| Compound | Symmetry | Case | Theory | Result |
|---|---|---|---|---|
| In2Ga3YN6 | P3m1 | -0.75% isotropic strain within the (0001) plane | HSE06@PBE | calculated energy band gap 1.61 eV |
| GeHf3O8 | Amm2 | - | PW91 | calculated energy band gap 2.20 eV |
| ordered PbSe0.5S0.5 | - | ultrathin sheet | PET-OMat-S (machine-learned potential) | formation energy -0.50 eV atom⁻¹ |
| Ce2BiO2 | I4/mmm | -1.5% biaxial strain in the (100) plane | PBEsol | density of states N(E) averaged over approximately EF ± 0.2 eV 1.933 states/eV per atom; spin polarisation near the Fermi level 90.89 %; maximum spin magnetic moment on a single atom 0.535 μ_B; E_strained − E_unstrained 4.316 meV atom⁻¹; ⟨σ∥⟩ (tension positive) -2.218 GPa |